First-principles data

subsurface interstitial N under the Mo(110) surface, the most weakly bound atom of an adsorbed layer of 10.7 N atoms/nm² (6 per cell), with the others left on the surface, most stable site up to 2.15 Å deep
functional: rev-vdW-DF2
greatest distance moved by a host atom under the combined influence of the cell's N atoms: 0.79 Å
lattice distortion energy of the host per cell, induced by all N atoms together: 2.48 eV

interstitial O in amorphous In-Ga-Zn oxide (In:Ga:Zn = 2:3:1), at a site where it rests at charge 0 as a peroxide ion, with O bonded to Ga at 1.93 Å, Ga at 1.96 Å, and O bonded to Ga at 2.00 Å, Ga at 2.07 Å
functional: HSE06 (relaxed in HSE06)
remark: a learned potential made the glass; not checked against measurements, and a related check on crystals missed; one site in one model; includes a lasting rearrangement of the glass
charge-state transition level (0/1-) under the CBM: 0.33 eV
charge-state transition level (1-/2-) under the CBM: 1.43 eV
charge-state transition level (0/2-) referenced to the VBM: 1.80 eV
charge-state transition level (0/1-) referenced to the VBM: 2.35 eV
charge-state transition level (1-/2-) referenced to the VBM: 1.25 eV